DFT results

SrCuOS (Pmmm), on the lattice of CaCuOS | LDA | calculated electronic band gap: 0.00 eV
In2Ga3PAs4 (R3m), at 6 GPa | PBEsol | calculated electronic band gap: 0.34 eV
YScBN3 (Imm2) | PBEsol | calculated electronic band gap: 0.75 eV
MgLi2Sn (Fm-3m) | LDA | calculated electronic band gap: 0.00 eV
Nb₃AsP₂ (Cm, No. 8), (001) plane strained biaxially by +2.25% | PBE | calculated electronic band gap: 0.00 eV
HfReS₃Se (P3m1, No. 156) | vdW-DF-C09 | calculated electronic band gap: 0.00 eV
indium gallium aluminum oxide In₂GaAlO₆ (P6̄m2, No. 187) | r2SCAN | calculated electronic band gap: 2.47 eV
zirconium titanium oxide ZrTi₃O₈ (Cm, No. 8), 10 GPa | HSE06 | calculated electronic band gap: 4.57 eV